Calculated properties

* GaAs(110) with OH on all top-layer Ga sites and H on all top-layer As sites, one per site, recoil ejection of Ga(OH) from the surface, Ga(OH) launched as a whole with 6.641 eV along the outward normal, its Ga having 3 bonds to surface As and lying 1.94 Å below the outermost atom, 1.35 nm² surface cell, T = 0 K, single trajectory: r²SCAN molecular dynamics (remark: may be off, as the trajectory didn't conserve energy well) maximum retarding force on the recoiling Ga(OH) fragment 2.51 eV/Å, Δz of Ga(OH) at F_max 1.27 Å, angle between the Ga(OH) velocity and the surface normal at the moment of escape 57 degrees, in-plane centre-of-mass kinetic energy of the Ga(OH) group as it comes free 0.62 eV, kinetic part of the Ga(OH) rovibrational energy at escape 0.06 eV, kinetic energy in the slab upon escape of the Ga(OH) species 0.74 eV